DFT results

At the RPA@PBEsol//r2SCAN+rVV10 level, AlMe2Cl adsorbed on β-Si3N4(10-10) with 4.5 NH2 and 4.5 NH per nm² (associative (non-dissociative) adsorption at 0.76 nm⁻²) (remark: not checked against measurements; counts from the monomer, though the vapour can be largely dimers) shows an Ead (negative values indicate attraction to the surface) of -1.76 eV.

At the r²SCAN level, Cl trapped at a vacancy of Al in Ni3Al (space group Pm-3m) (Cl next to 12 Ni, including the vacancy's formation, Cl taken from HCl with release of H2, removed Al referred to the pure element) (remark: not checked against measurements; run without spin, though r2SCAN would give the crystal moments) shows a solution energy E_sol excluding zero-point energy of 5.14 eV and a ZPE-corrected solution energy of 5.13 eV.

At the HSE06-D3(BJ)//r2SCAN+rVV10 level, the reaction Si3H8(g) → SiH(SiH3)2* + H* (dissociative adsorption; SiH(SiH3)2 goes to the Ge atom and H to the Si atom) at neighbouring atoms of two dimers in one row (bare Si and bare Ge) on adsorbate-free Si(001)-(2×1) (2.36 nm² simulation cell) (remark: not checked against measurements; a state with two lone dangling bonds may have a lower, spin-polarized form) shows an energy of reaction, from isolated reactants to product of -2.34 eV.

At the DD-PBE0 on HSE06 geometries level, a complex of F at the O position and a vacant Si site in alpha-quartz SiO2 (charge -2, spin 1/2, about C1 symmetry, nucleus: Si with 4 O at 1.58 to 1.66 Å, 3.54 Å from the atom with the most spin) (remark: HSE06, which gave the structure, may spread the hole too far; the isotropic part lacks core polarization) shows a Si-29 contact hyperfine constant of -5.32 MHz and an anisotropic ²⁹Si hyperfine constant b (A∥ = a + 2b) of -3.53 MHz.

According to r²SCAN, the bcc W(110)/bcc W(110) contact with a bcc Mo(110) interlayer 4 atomic planes thick (listed bottom to top, strain ≤ 0.4%, close-packed rows parallel) (remark: this method missed its lab check; an idealized interface) has a thermodynamic work of adhesion, Mo/upper W interface of 6.57 J/m2.

At the LAK on r2SCAN geometries level, Ge-doped β-Ga2O3 (C2/m, 8.33% of Ga sites substituted, 3.2×10²¹ cm⁻³) (ordered neutral dopants, site CN = 4 (O neighbors), undoped-host lattice (r2SCAN), site sym. m, w/o SOC) (remark: the same calculation in HSE06 missed its lab check; another form is close in energy, and other methods may prefer it) shows an electron effective mass from the plasma frequency of 0.566 m₀ and an unscreened plasma frequency of 2.78 eV.

At the ωB97M-V/SMD//B3LYP-D4 level, the first transition state in the aqueous cleavage of the Si-N bond of Si(NHSiH3)2(NH2)-NHSiH3 (a cluster model of silicon nitride) by H3PO4 (3 further explicit waters, etchant at 1 mol/L, associative path; at this point: Si-O forms) shows a Si-N Wiberg bond order (bond to the leaving group) of 0.77, a central Si atomic charge (IAO) of 1.73 e, an IAO charge q(N) of the leaving atom of -1.16 e and a Wiberg bond order (WBO) of the forming silicon–oxygen bond of 0.21.

According to r²SCAN, a Ga atom (neighbours O at 1.80, 1.88, 1.88 and 1.92 Å; nearest metal In at 2.91 Å) in amorphous In-Ga-Zn-O (In:Ga:Zn = 5:1:3) (pristine, quenched model 1) (remark: not checked against measurements; a learned potential made the glass) has an initial-state Ga 1s binding energy relative to the average for gallium in the defect-free film of 0.20 eV.

At the r²SCAN level, a C interstitial in orthorhombic HfAl (space group Cmcm) (remark: not checked against measurements) shows a formation energy above that of the most favorable C site, at the Hf-rich extreme where the formation energy of a native defect falls to zero of 0.00 eV, a formation energy above that of the most favorable C site, at the Al-rich extreme where the formation energy of a native defect falls to zero of 0.00 eV and a ΔEf relative to the most stable C site (midpoint chemical potentials) of 0.00 eV.

According to rev-vdW-DF2 on r2SCAN+rVV10 geometries, one Fe atom on free-standing monolayer GaSe with one Se vacancy in the upper face (remark: not checked against measurements; leaving the opening costs more) has a cross-layer diffusion barrier from the global-minimum site of 2.45 eV.

According to GGA-PBEsol, orthorhombic AuSn2 (space group Pbca) (r²SCAN geometry, a < b < c setting) has a product of bulk resistivity and electron mean free path for current along a, with constant mean free path of 20.4 ×10⁻¹⁶ Ω m², a (ρ₀λ)_b, constant mean free path of 21.4 ×10⁻¹⁶ Ω m², a product of bulk resistivity and electron mean free path for current along c, with constant mean free path of 32.6 ×10⁻¹⁶ Ω m² and a ρλ product (constant mean free path, from the direction-averaged conductivity) of 23.8 ×10⁻¹⁶ Ω m².

At the HSE level, a vacancy of W in free-standing monolayer WSe2 (2H) under 4% biaxial tension (remark: such values missed their lab check) shows an ε(-1/-2) − Ev of 1.74 eV, an Ec − ε(-1/-2) of -0.25 eV and an ε(-1/-2) vs. vacuum of -3.85 eV.

According to harmonic transition-state theory on rev-vdW-DF2, the reaction SiClI2* → SiI2* + Cl* on Ru/Si-terminated CsCl-type RuSi(110) (remark: this method missed its lab check on barriers; the saddle is mainly another motion than the bond's breaking) has a 200 °C forward rate constant, log10(k/s⁻¹) of 1.5, a 300 °C forward rate constant, log10(k/s⁻¹) of 3.5, a 400 °C forward rate constant, log10(k/s⁻¹) of 5.0 and a log10(k_rev/s⁻¹) at 300 °C, per site at unit coverages of 10.1.

At the HSE06-D3(BJ)//r2SCAN+rVV10 level, the reaction Cl* + H* → HCl(g) (recombinative desorption) at two bonded surface atoms (Al-Cl and N-H) on AlN (10-10) surface, otherwise clean (1.23 nm² simulation cell) (remark: not checked against measurements) shows a ΔE to the non-interacting products (reaction energy) of 3.59 eV.

According to B3LYP-D4/C-PCM, the second intermediate in the aqueous cleavage of the Si-N bond of Si(NHSiH3)2F-NHSiH3 (a cluster model of silicon nitride) by HF (3 further explicit waters, etchant at 1 mol/L, associative path; at this point: adduct) has a Si–N distance to the leaving group of 1.870 angstrom.

According to r2SCAN on HSE06 geometries, a complex of a substitutional Zn dopant and a Fe interstitial in diamond cubic Si (charge -1, spin 3/2, about C3v symmetry, nucleus: Si with 4 Si at 2.34 to 2.39 Å and 1 Fe at 2.46 Å, 2.46 Å from the atom with the most spin, mean of 3 alike) has an atomic spin population (Voronoi partitioning) of 0.039 electrons.

At the ωB97M-V//ωB97X-D3(BJ) level, gaseous Sn(O)Me2 (name: dimethyloxotin) (remark: not checked against measurements; spin-contaminated) shows a first VDE of the corresponding monoanion of 2.09 eV.

At the GGA-PBEsol level, the amorphous phase of HfSi2 (prepared by the melt-quenching technique) (remark: a learned potential made the glass) shows a density of states at the Fermi energy N(EF) of 0.41 states/(eV atom) and an energy above the Cmcm crystal of 0.288 eV/atom.

According to r2SCAN+rVV10, the reaction Ru(dmbd)(CO)3 → Ru(dmbd)(CO)2* + CO* (dissociative adsorption; dmbd = 2,3-dimethylbutadiene) on pristine Co(0001) surface (0.84 nm² simulation cell) (remark: this method missed its lab check on barriers) has an activation energy from the adsorbed state of 0.17 eV, a transition-state energy relative to the separated reactants of -2.63 eV, a barrier for the reverse reaction of 0.47 eV and a ΔE‡_overall, largest rise from any state to a subsequent one of 0.17 eV.

At the HSE06 on r2SCAN geometries level, an O atom (bonded to 2 In and 1 Ga; 3.45 Å from the defect) at interstitial H (charge -1; as H on metal; nearest metals Zn at 1.8 Å, In at 1.9 Å, Zn at 2.7 Å, Ga at 2.7 Å and In at 2.8 Å) in low-density amorphous InGaZnO4 (5.24 g/cm³) (remark: such values missed their lab check; a learned potential made the glass; usually not the lowest form at this charge; includes a lasting rearrangement of the glass) shows a nuclear quadrupole coupling constant C_Q of ¹⁷O of 5.69 MHz.

According to PBE0-D3(BJ)//ωB97X-D3(BJ), gaseous Mo(EtCp)(CO)2 (name: dicarbonyl(ethylcyclopentadienyl)molybdenum) (remark: not checked against measurements; a ground state's spin is unsure) has an adiabatic ionization energy (rearranged cation) of 6.72 eV.

At the PBEsol on r2SCAN geometries level, a recoiling O atom in Al2O3 (corundum structure, bonded to 4 Al, 190-atom cell at 0 K, kicked along [-0.2 -0.8 1 -0.17], 61° from pointing at a bonded neighbour, on a line that passes 0.9 Å from the Al atom 3.1 Å ahead, one trajectory after a recoil of 24.8 eV) (remark: not checked against measurements) shows an E_stored (relaxed defect configuration) of 10.56 eV.

At the HSE level, interstitial H in amorphous In-Ga-Zn oxide (In:Ga:Zn = 1:4:1) (Fermi level at the conduction band minimum, against ½H2) (remark: a learned potential made the glass; not checked against measurements) shows a standard deviation over samples of the lowest formation energy among all sites, charge +1 of 0.18 eV and a standard deviation across samples of the formation energy at the most stable site in charge state -1 (hydride only for charge -1) of 0.27 eV.

At the r2SCAN+rVV10 level, the Si2H6/monoclinic ZrO2(-111) adsorption system, bare surface (associative (non-dissociative) adsorption at 0.75 nm⁻²) (remark: at best metastable, as a reacted form is lower in r2SCAN+rVV10) shows a shortest H_ads–Zr_surf bond distance of 2.09 angstrom, a shortest Si_ads–O_surf bond distance of 1.72 angstrom, a largest Si-H bond length change upon adsorption of 0.154 angstrom and a largest change in Si–Si bond distance upon adsorption of 0.066 angstrom.